Computed values

compound & space group & case & theory & remark & result \\
\hline
SiO$_{2}$ (amorphous, 1.4 free OH/nm²) & - & one impact of a neutral 15 eV Ar atom, incident along the normal, aimed at a point 0.1 Å from the highest Si atom, on a line that passes 1.28 Å from O at the top and 1.96 Å from H 0.1 Å above the top, slab at 0 K, at the moment of the greatest force on the projectile & RPBE on r²SCAN geometries & not checked against measurements; one trajectory, not a mean; a learned potential made the glass & E$_{pot}$ relative to the resting slab plus the isolated projectile 7.96 eV \\
H_i in amorphous InGaZnO$_{4}$ & - & average over sites & HSE06 hybrid DFT & a learned potential made the glass; probably too shallow; leaves out levels buried in the valence band, so may be too shallow & filled H KS level vs. CBM, -1 charge state -2.04 eV \\
Ag & Fm$\bar{3}$m & free-standing (111) slab, 1.9 nm thick,, 8-layer slab & PBEsol on rescaled r²SCAN geometries & not checked against measurements & excess energy with respect to bulk at 0 K 0.112 eV atom⁻¹; energy relative to bulk, normalised to the nominal surface area (T = 0 K) 1.01 J/m² \\
Al(CH$_{3}$)* → Al* + CH$_{3}$* on Ru(10$\bar{1}$1) & - & - & harmonic transition-state theory on rev-vdW-DF2 & this method missed its lab check on barriers & log10 of the forward rate constant in s⁻¹ at 200 °C 5.4; log10 of the forward rate constant in s⁻¹ at 300 °C 6.5; log10 of the forward rate constant in s⁻¹ at 400 °C 7.2; log10(k$_{rev}$/s⁻¹) at 300 °C, per site at unit coverages 5.8 \\
NH$_{2}$ adsorbed on Mo(110) with a precoverage of 1.7 (CH$_{3}$)$_{3}$CN nm⁻² & - & A = 1.75 nm² & RPBE//rev-vdW-DF2 & the same calculation in rev-vdW-DF2 missed its lab check on clean surfaces; the clean surface's cell may differ in width & shift in adsorption energy vs. the clean surface (positive if weaker) -0.01 eV \\
cerium-doped Hf$_{0.5}$Zr$_{0.5}$O$_{2}$ in the polar Pca2_1 phase, Ce on 6.25% of cation sites & - & ε$_{biax}$ = 0%, (111) film, one Hf$_{15}$Zr$_{15}$Ce$_{2}$O$_{64}$ SQS, monodomain, axes: 1 long, 3 along P (P = 0 in fluorite) & r²SCAN+rVV10 & not checked against measurements & stiffness tensor element c$_{44}$ 89 GPa; stiffness tensor element c$_{55}$ 88 GPa; stiffness tensor element c$_{66}$ 126 GPa \\
O-site vacancy in amorphous quaternary In–Ga–Zn–O, In:Ga:Zn = 1:3:2 & - & 168-atom model no. 2 & r2SCAN meta-GGA & a learned potential made the glass; not checked against measurements & long-range migration barrier from the lowest-energy site, charge state +2 1.87 eV \\
zircon-type HfO$_{4}$Si & - & ($\mathrm{Ti_{Hf}}$ + $\mathrm{F_{O}}$) complex, charge +1, Cs symmetry, local vibrational mode: the only one, mainly a stretch of Si-F, in a phonon gap & HSE06 at r²SCAN's lattice & its lab check passed, but had no case like this & harmonic wavenumber ν̃ 747 cm⁻¹ \\